orthorhombic Li₄AlTaO₆(010) slab [Amm2, #38], d_slab = 15.5 Å by vdW-DF-C09 → ionization energy 5.17 eV